First-principles data

| compound | symmetry | system | functional | remark | result |
|---|---|---|---|---|---|
| vacancy-compensated Ca-doped Pca2₁ Hf0.5Zr0.5O2, Ca on 3.12% of cation sites and vacancies on 1.56% of O sites | - | (111) thin film under -2% epitaxial strain, equal biaxial, one Zr16Hf15CaO63 SQS supercell, single-domain, Cartesian 1 along the longest lattice vector of the polar cell, 3 along +P with fluorite as the zero of polarization | DFT (r2SCAN) | not checked against measurements | elastic constant C44 88 GPa; elastic constant C55 86 GPa; elastic constant C66 123 GPa |
| Ruddlesden-Popper Sr3Ti2O7 | - | (001) film clamped to the lattice of SrMoO3, space group Cmc21, the ideal Ruddlesden-Popper cell's axes a ≤ b, single domain at 0 K and fixed strain | DFT-PBEsol | the same calculation in r2SCAN+rVV10 missed its lab check; functionals give different space groups; the cell is polar, so this may be a frozen ferroelectric's response | permittivity between fields of ±1 MV/cm (normal to the film) 25.2; polarization induced by 1 MV/cm (normal to the film) 2.14 μC/cm²; energy density stored at 1 MV/cm (normal to the film) 1.07 J/cm³ |
| diamond cubic silicon | Fd-3m, no. 227 | nearest-neighbor N(Si)–Ge(Si) pair, charge 0, C3v symmetry, local vibrational mode: the only one, 2-fold degenerate | DFT (r2SCAN) | - | harmonic wavenumber 654 cm-1; harmonic wavenumber (64-site cell, one k-point) 646 cm-1; harmonic wavenumber (¹⁵N in place of ¹⁴N at the defect's N) 637 cm-1 |
| the aqueous cleavage of the Ge-Te bond of GeH2(OH)-TeGeH3 (a cluster model of GeTe) by water | - | 3 further explicit waters, in pure water, direct path with no adduct | PBE0-D3(BJ)/SMD//B3LYP-D4 | this method missed its lab check | Gibbs energy barrier at 25 °C (largest rise from the reactants or any minimum reached first) 60.8 kJ/mol; log10 of the Eyring rate per bond in s⁻¹ (25 °C, in pure water) 2.1 |
| Si0.5Ge0.5(100), with OH on each dimer's Si and H on its Ge, on alternate sides of the row, after replacing 2.4 OH per nm² by F | - | reaction OH(surface) + HF(g) → F(surface) + H2O(g), lateral cell area of 1.23 nm² | rev-vdW-DF2//r2SCAN+rVV10 | r2SCAN+rVV10 missed its lab check on metals; one random arrangement of the alloy | mean reaction energy (from zero up to this coverage) -0.39 eV; mean reaction energy (from 1.6 per nm² up to this coverage) -0.39 eV |
| amorphous SiO2 surface bearing 4.1 OH groups per nm² | - | reaction O-SiHCl2* + H2O → O-SiHCl(OH)* + HCl (co-reactant's ligand exchange; following O-H* + SiHCl3 → O-SiHCl2* + HCl; the grafted Si is bonded to one O of the surface), 1.45 nm² slab cell | r2SCAN+rVV10 | one patch of a glass that a learned potential made | zero-point correction to the activation barrier (from the adsorbed state) 0.03 eV; zero-point correction to the transition-state energy (relative to the separated reactants) 0.12 eV; zero-point correction to the adsorption energy before reaction 0.10 eV; zero-point correction to the reaction energy (from the separated reactants to the separated products) -0.02 eV |
| gas-phase dissociative ionization e⁻ + SiHMe(OEt) → SiHMe⁺ + OEt + 2 e⁻ | - | - | CCSD(T)//ωB97X-D3(BJ) | not checked against measurements; a structure keeps a stray imaginary mode | thermochemical threshold energy at 0 K 12.16 eV |
| amorphous In-Ga-Zn-O (In:Ga:Zn = 4:2:3) | - | Zn atom (neighbours O at 1.95, 1.95, 1.98 and 1.99 Å; nearest metal Zn at 2.75 Å; 3.22 Å from the defect) at an O vacancy (charge +2; the missing O was bonded to 1 In, 2 Ga and 1 Zn; nearest metals In at 2.2 Å, Ga at 2.2 Å, Ga at 2.4 Å, Zn at 3.1 Å and Ga at 3.2 Å) | HSE06 ΔSCF on r2SCAN geometries | not checked against measurements; a learned potential made the glass; the structure isn't a minimum in HSE06; without the cell's charged background, about 0.2 eV higher per unit of positive charge | core-level Zn 2p binding-energy shift (relative to its element's mean in the defect-free film) -0.24 eV |
| amorphous In-Ga-Zn oxide (In:Ga:Zn = 10:1:1) | - | Ga atom (neighbours O at 1.80, 1.87 and 1.90 Å; H at 1.59 Å; nearest metal In at 3.03 Å; 1.59 Å from the defect) at an O vacancy holding one H (charge -1; as H on metal; the missing O was bonded to 2 In and 1 Ga; nearest metals Ga at 2.0 Å, In at 2.7 Å, In at 3.0 Å, In at 3.1 Å and In at 3.4 Å) | DFT (r2SCAN) | not checked against measurements; a learned potential made the glass; it may ionize in a larger cell; metals trap two of the electrons, and in HSE06 such forms are almost never as stable as charge +1; includes a lasting rearrangement of the glass; without the cell's charged background, about 0.2 eV higher per unit of positive charge; with the core hole its sign may differ | initial-state Ga 1s binding-energy shift (relative to its element's mean in the defect-free film) 0.34 eV; initial-state Ga 1s binding-energy shift (relative to the same atom without the defect) 0.49 eV |
| gaseous CuCp | - | name: (cyclopentadienyl)copper | PBE0-D3(BJ)//ωB97X-D3(BJ) | not checked against measurements | vertical ionization energy 7.57 eV; adiabatic ionization energy 7.43 eV; vertical electron affinity 0.73 eV |
| InGaZnO4 in a low-density amorphous state at 5.53 g/cm³ | - | O atom (bonded to 2 In and 2 Zn at 1.92 to 2.12 Å), quenched, defect-free, sample ID 2 | HSE06 on r2SCAN geometries | such values missed their lab check; a learned potential made the glass | quadrupole coupling C_Q of ¹⁷O -1.62 MHz |
| titanium carbide | Fm-3m, no. 225 | Pt impurity, Δμi ≤ 0 and vacancy E_f ≥ 0 as the only bounds on the rich limits, no limits from other compounds | RPBE on r2SCAN geometries | the same calculation in r2SCAN missed its lab check | equilibrium activation energy of diffusion by C vacancies, from its most stable site (Ti-rich) 3.07 eV; equilibrium activation energy of diffusion by C vacancies, from its most stable site (C-rich) 4.57 eV |